Simulation summary

RuCl2(CO)3 adsorbed on Ru(0001) precovered with 3.9 Cl per nm², 1.02 nm² cell by RPBE//rev-vdW-DF2 (remark: the same calculation in rev-vdW-DF2 missed its lab check on clean surfaces; the layer rearranges into a higher form than its reference, and a lower one may exist; an adsorbed state may be short-lived; it may split as it lands) → change in adsorption energy from the clean surface (positive if weaker) 1.07 eV
MoO2I2 adsorbed on Mo(110) precovered with 3.6 C2H5 per nm², 1.12 nm² cell by RPBE//rev-vdW-DF2 (remark: the same calculation in rev-vdW-DF2 missed its lab check on clean surfaces; it may split as it lands) → change in adsorption energy from the clean surface (positive if weaker) 1.47 eV
SiH3SiHSiH3 on Ni/Si-terminated NiSi(111) with preadsorbed acac (1.9 nm⁻²), 1.54 nm² cell, acac: acetylacetonate by rev-vdW-DF2 (remark: this method missed its lab check on clean surfaces; the clean surface's cell may differ in width) → change in adsorption energy from the clean surface (positive if weaker) 0.21 eV
OH on acac-precovered Ir(111) (1.9 acac/nm²), 1.61 nm² cell, acac: acetylacetonate by rev-vdW-DF2 (remark: this method missed its lab check on clean surfaces; the clean surface's cell may differ in width) → change in adsorption energy from the clean surface (positive if weaker) -0.18 eV
SiHCl3 adsorbed on Si-terminated Mo3Si(110) precovered with 7.4 Br per nm², 1.35 nm² cell by r2SCAN+rVV10//rev-vdW-DF2 (remark: the same calculation in rev-vdW-DF2 missed its lab check on clean surfaces; it binds differently on the clean surface) → change in adsorption energy from the clean surface (positive if weaker) 0.16 eV
SiH4 adsorbed on Si-terminated NbSi2(10-12) precovered with 6.5 Br per nm², 1.53 nm² cell by rev-vdW-DF2 (remark: this method missed its lab check on clean surfaces; the surface itself rearranges; an adsorbed state may be short-lived; it binds differently on the clean surface) → change in adsorption energy from the clean surface (positive if weaker) 0.64 eV
H2 adsorbed on the Rh(211) surface with 2.2 preadsorbed EtCp ligands per nm², lateral cell area: 1.78 nm² by optB88-vdW//rev-vdW-DF2 (remark: the same calculation in rev-vdW-DF2 missed its lab check on clean surfaces; it may split as it lands; the search may have missed a lower arrangement of the layer; the clean surface's cell may differ in width; it binds differently on the clean surface) → change in adsorption energy from the clean surface (positive if weaker) 0.38 eV
CH3 on CoSi2(111), Si-terminated, precovered with iPr-dad (0.7 nm⁻²), 1.49 nm² cell, iPr-dad: 1,4-diisopropyl-1,4-diazabutadiene by optB88-vdW//rev-vdW-DF2 (remark: the same calculation in rev-vdW-DF2 missed its lab check on clean surfaces; the clean surface's cell may differ in width) → change in adsorption energy from the clean surface (positive if weaker) -0.02 eV
SiH3* on C6H6-precovered Si-terminated t-MoSi2(112) (1.8 C6H6 per nm²), lateral cell area: 1.65 nm² by optB88-vdW//rev-vdW-DF2 (remark: the same calculation in rev-vdW-DF2 missed its lab check on clean surfaces; an adsorbed state may be short-lived; the clean surface's cell may differ in width) → change in adsorption energy from the clean surface (positive if weaker) 0.16 eV